Calculated properties

With transition-state theory on optB88-vdW//r2SCAN+rVV10, we obtain for the reaction N-H* + HfCpCl3 → N-Hf(C5H5)Cl2* + HCl (HfCpCl3 = trichloro(cyclopentadienyl)hafnium) on NH2/NH-terminated amorphous Si3N4 (4.3 NH2/nm², 4.3 NH/nm²) (1.16 nm² periodic slab, gas held at 10 Pa) (remark: r2SCAN+rVV10 missed its lab check on sticking probabilities; its edge-sharing tetrahedra may be unusually reactive; one patch of a glass that a learned potential made; the slab has a lower form) a Arrhenius activation energy of the reaction from the adsorbed state (250 °C) of 0.72 eV, a log10 of the rate constant of the reaction from the adsorbed state in s⁻¹ (250 °C) of 5.2 and a log10 of the reaction probability per collision (250 °C) of -1.5.

With transition-state theory on rev-vdW-DF2//r2SCAN+rVV10, we obtain for the reaction O-H* + Ru(EtCp)(NC4H4) → O-Ru(EtCp)* + pyrrole (Ru(EtCp)(NC4H4) = (ethylcyclopentadienyl)(pyrrolyl)ruthenium) at a full inhibitor layer of acetic acid (bound by AcOH + OH* → C2H3O2* + H2O; 3.4 per nm²), less one molecule per cell, on amorphous SiO2 with 4.1 OH per 100 Å² of surface (1.45 nm² periodic slab, gas held at 10 Pa) (remark: not checked against measurements; one patch of a glass that a learned potential made; the slab has a lower form; with estimated vibrations) a Arrhenius activation energy of the reaction from the adsorbed state (250 °C) of 1.36 eV, a log10 of the rate constant of the reaction from the adsorbed state in s⁻¹ (250 °C) of -1.1, a log10 of the reverse rate constant in s⁻¹ (250 °C) of 10.2 and a log10 of the reaction probability per collision (250 °C) of -10.2.

Calculations on the reaction O-H* + MoO2Cl2 → O-MoO2Cl* + HCl at a full inhibitor layer of tris(dimethylamino)(methyl)silane (bound by SiMe(NMe2)3 + H* → SiC5H15N2* + C2H7N; 1.8 per nm²), less one molecule per cell, on amorphous Al2O3 with 7.2 OH per 100 Å² of surface (1.11 nm² periodic slab, gas held at 10 Pa) with transition-state theory on optB88-vdW//r2SCAN+rVV10 (remark: not checked against measurements; one patch of a glass that a learned potential made; other bonds change too; the slab has a lower form; with estimated vibrations) yield a Arrhenius activation energy of the reaction from the adsorbed state (400 °C) of 0.42 eV, a log10 of the rate constant of the reaction from the adsorbed state in s⁻¹ (400 °C) of 10.0, a log10 of the reverse rate constant in s⁻¹ (400 °C) of 8.5, a Arrhenius activation energy of desorption of the gaseous product (400 °C) of 0.78 eV, a log10 of the rate constant of desorption of the gaseous product in s⁻¹ (400 °C) of 9.8 and a log10 of the reaction probability per collision (400 °C) of 0.0.

Calculations on the reaction [C7H5O]* + HfCl4 → Cl* + [C7H5O]HfCl3* at a full inhibitor layer of benzaldehyde (bound by benzaldehyde → C7H5O* + ½ H2; 2.5 per nm²) on clean ruthenium (0001) surface (1.57 nm² periodic slab, gas held at 10 Pa) with transition-state theory on r2SCAN+rVV10 (remark: not checked against measurements; an unconfirmed saddle; with estimated vibrations) yield a Arrhenius activation energy of the reaction from the adsorbed state (250 °C) of 1.11 eV, a log10 of the prefactor of the reaction from the adsorbed state in s⁻¹ (250 °C) of 13.1, a log10 of the rate constant of the reaction from the adsorbed state in s⁻¹ (250 °C) of 2.5, a log10 of the reverse rate constant in s⁻¹ (250 °C) of 1.6 and a log10 of the forward rate per site in s⁻¹, ignoring the reverse reaction (250 °C) of 1.0.

Calculations on the reaction MoCp2H2 → MoH(C5H5)2* + H* (MoCp2H2 = bis(cyclopentadienyl)dihydridomolybdenum) at a full inhibitor layer of butanethiol (bound by BuSH → C4H9* + S* + ½ H2; 2.7 per nm²), less one molecule per cell, on clean tungsten (110) surface (1.48 nm² periodic slab, gas held at 10 Pa) with transition-state theory on optB88-vdW//r2SCAN+rVV10 (remark: not checked against measurements; its electronic state is in doubt; the inhibitors move aside, over an unknown barrier; with estimated vibrations) yield a Arrhenius activation energy of the reaction from the adsorbed state (250 °C) of 0.60 eV, a log10 of the rate constant of the reaction from the adsorbed state in s⁻¹ (250 °C) of 7.3, a log10 of the reverse rate constant in s⁻¹ (250 °C) of 4.5 and a log10 of the reaction probability per collision (250 °C) of 0.0.